First-principles data

* La2MgVO6 in R-3, No. 148: r2SCAN+U density 6.26 g cm⁻³, formation energy with respect to competing phases -25 meV/atom
* BiNiO(AsO4) in P-1, No. 2: DFT-PBE formation enthalpy -1.12 eV per atom
* ScRh4Al4Si4 in I4/mmm: DFT-PBE atomic volume 14.8 Å^3/atom
* chalcopyrite copper gallium telluride in I-42d, No. 122: r2SCAN+rVV10 total magnetic moment per atom 0.00 μB per atom
* Sr2As2O3Se2 in C2/c, No. 15: DFT-r2SCAN formation enthalpy -1.81 eV per atom
* LiMg(SO4)F in P-1, No. 2: DFT-HSE06 total magnetic moment per atom 0.00 μB per atom
* CaMgRh3Si in R-3m, No. 166: DFT-r2SCAN density 6.88 g cm⁻³, formation energy with respect to competing phases 88 meV/atom, E_coh 4.79 eV per atom, density of states at the Fermi level 0.46 per eV per atom
* NdO2 in Pa-3: DFT-PBE atomic volume 16.0 Å^3/atom
* KNi2TeO6 in P312: DFT-PBE density 4.14 g cm⁻³, formation energy with respect to competing phases -2 meV/atom, E_coh 4.21 eV per atom, density of states at the Fermi level 0.62 per eV per atom
* P2O2F4 in P21/m, No. 11: r2SCAN+rVV10 total magnetic moment per atom 0.00 μB per atom
* monoclinic dysprosium oxide in C2/m, No. 12, compare: structure: LDA against the same structure LDA energy above the lower-energy polymorph in the trial report 11 meV/atom
* K2SiP2 in Ibam, No. 72: DFT-r2SCAN density 2.06 g cm⁻³, formation energy with respect to competing phases -107 meV/atom, E_coh 3.24 eV per atom
* CaAg3Ga2 in Imma: DFT-r2SCAN density 7.04 g cm⁻³, E_coh 2.96 eV per atom, density of states at the Fermi level 0.36 per eV per atom
* Cs3W2F9 in R3m, No. 160: r2SCAN+U density 5.63 g cm⁻³
* Be7O6F2 in Cm: DFT-r2SCAN density 2.88 g cm⁻³, formation energy with respect to competing phases 46 meV/atom, E_coh 6.04 eV per atom
* MnMoBr6 in P312, No. 149: r2SCAN+U+rVV10 density 4.70 g cm⁻³, density of states at the Fermi level 0.50 per eV per atom